Q: What does r2SCAN meta-GGA give for SrMgAl4C4 (space group P2/m)?
A: The volume is 13 Å³ per atom.

Task: estimate the r2SCAN+U result for KFe(SeO3)2 (space group P-3m1).
Answer: largest atomic moment 4.04 μB, magnetisation 0.00 T and lead of parallel spins over the best other order -20.3 meV per magnetic atom

Q: What does r2SCAN meta-GGA give for HgNbS2 (space group P63/mmc)?
A: The spin polarisation of the current, negative for the minority spin is 0.00 %, the lowest plasma frequency of any direction is 0.83 eV, the highest plasma frequency of any direction is 3.78 eV, the resistivity times mean free path is 18.9 10⁻¹⁶ Ω m², the resistivity times mean free path, along the best axis is 12.9 10⁻¹⁶ Ω m² and the resistivity times mean free path, along the worst axis is 252.2 10⁻¹⁶ Ω m².

Task: estimate the r2SCAN meta-GGA result for AlIr2O6 (space group P42/mnm).
Answer: energy above competing phases -9 meV/atom and states at Fermi level 0.35 per eV per atom

Task: estimate the r2SCAN meta-GGA result for ZnCo3S4 (space group P3m1).
Answer: shear modulus 33 GPa and Young's modulus 86 GPa

When BeS (F-43m) is measured, the cohesive energy is 824 kJ/mol, or 4.27 eV per atom (heats of formation). When BeS (ZnS type, F-43m) is measured, the density is 2.36 g/cm³.
Task: estimate the r2SCAN+rVV10 result for beryllium sulfide (BeS) (space group P42/mnm).
Answer: density 2.27 g/cm³, energy above competing phases 64 meV/atom and cohesive energy 4.65 eV/atom

Task: estimate the r2SCAN meta-GGA result for TaMoN2 (space group P-6m2).
Answer: shear modulus 198 GPa and Young's modulus 501 GPa

Task: estimate the Boltzmann equation in PET-MAD, on a structure that the potential relaxed and DFT didn't result for HgZnBe3Te4 (space group P3m1) (temperature: 300).
Answer: share of the lattice thermal conductivity that is tunnelling between modes at 300 K by the Boltzmann equation in a learned potential 0.54 %, share of the heat-carrying phonons' scattering that is by four-phonon collisions at 300 K by the Boltzmann equation in a learned potential 9.9 %, free path beyond which half of the heat is carried at 300 K by the Boltzmann equation in a learned potential 46.3 nm, lattice thermal conductivity along a at 300 K by the Boltzmann equation in a learned potential 11.02 W/(m K), lattice thermal conductivity along b at 300 K by the Boltzmann equation in a learned potential 11.02 W/(m K) and lattice thermal conductivity along c at 300 K by the Boltzmann equation in a learned potential 3.40 W/(m K)

Task: estimate the HSE06 hybrid DFT result for HgMo3Te2Se4 (space group P-6m2).
Answer: theoretical band gap 1.1 eV

When BaSe (Fm-3m) is measured, the smallest direct gap is 3.66 eV (NaCl type, single crystal, 2 K, direct gap at X point).
Q: What does HSE06 hybrid DFT give for rock-salt BaSe (space group Fm-3m)?
A: The theoretical least direct gap is 3.04 eV.

Task: estimate the r2SCAN+rVV10 result for LiAgCl2 (space group R-3m).
Answer: shear modulus 13 GPa and Young's modulus 36 GPa

Q: What does phonons alone in PBEsol, with the spins held in order, at 300 K give for CaGdCo4As4 (space group P4/mmm)?
A: The phonon-limited resistivity at 300 K is 26.11 μΩ cm and the phonon-limited mean free path of electrons at 300 K is 6.7 nm.

Q: What does r2SCAN, from the optical spectrum give for Ti16Co13 (space group I-43m)?
A: The plasma energy of the free electrons is 0.92 eV.

Task: estimate the r2SCAN+rVV10 result for RbErMgCl6 (space group P312) (remark: 4f moments left out).
Answer: net magnetic moment 0.0 μB per atom

Q: What does Boltzmann equation in r2SCAN give for orthorhombic zinc germanium nitride (temperature: 300)?
A: The mean lattice thermal conductivity in r2SCAN at 300 K is 65.2 W/(m K), the lattice thermal conductivity in its worst direction at 300 K by the Boltzmann equation in r2SCAN is 62.58 W/(m K), the ratio of the best direction's lattice thermal conductivity to the worst's at 300 K by the Boltzmann equation in r2SCAN is 1.10, the mean width of the phonons, as a share of their frequency, at 300 K by the Boltzmann equation in r2SCAN is 0.70 % and the share of the lattice thermal conductivity that is tunnelling between modes at 300 K by the Boltzmann equation in r2SCAN is 0.00 %.

Q: What does r2SCAN meta-GGA give for Ca5Ga2O3N2 (space group I4/mmm)?
A: The volume is 15 Å³ per atom.